monoclinic CaY4N4 in P2/m by DFT (PBEsol) → volume 16 Å³/atom
rhombohedral KCuIn2S4 in R3m, (11-20) facet by r2SCAN+rVV10 → surface energy 0.5 J/m2
rhombohedral Tl2SnB6O12 in R-3 by DFT (r2SCAN) → density 5.05 g/cm³, energy above competing phases 13 meV/atom, cohesive energy 6.00 eV/atom
trigonal Zr5Sn2N4 in P-3m1 by DFT (r2SCAN) → volume 16 Å³/atom